Simulation summary

formula; space group; system; method; remark; result
Si; Fd-3m, no. 227; ordered alloy with Sb substituting for 1 of 16 Si atoms, neutral Si15Sb supercell, space group F-43m, uniaxial tension along [111], all other stress components relaxed; r²SCAN; -; "length of the most stretched Si–Si bond at 12.5% tensile strain 2.640 Å; length of the most stretched Si–Si bond at 15% tensile strain 2.745 Å; length of the most stretched Si–Si bond at 16.2% tensile strain 2.808 Å; length of the most stretched Si–Si bond at 17.5% tensile strain 2.886 Å; length of the most stretched Si–Si bond at 20% tensile strain 3.046 Å"
CoSi2; Fm-3m; fluorite-type structure, in compression along [111], other stresses relaxed; r²SCAN; -; "interatomic distance of the Si-Si neighbours stretched most by the load at 0% strain in compression 2.656 Å; interatomic distance of the Si-Si neighbours stretched most by the load at 0.8% strain in compression 2.664 Å; interatomic distance of the Si-Si neighbours stretched most by the load at 2% strain in compression 2.676 Å; interatomic distance of the Si-Si neighbours stretched most by the load at 4% strain in compression 2.696 Å; interatomic distance of the Si-Si neighbours stretched most by the load at 6% strain in compression 2.716 Å"
tetragonal WSi2; I4/mmm, no. 139; C11b-type, under equal biaxial tensile strains in (001), zero stress normal to the plane; r²SCAN; past the first instability in r2SCAN; "Si–Si bond length (most elongated bond, biaxial strain ε = 14%) 2.904 Å; Si–Si bond length (most elongated bond, biaxial strain ε = 16%) 2.944 Å; Si–Si bond length (most elongated bond, biaxial strain ε = 18%) 2.984 Å"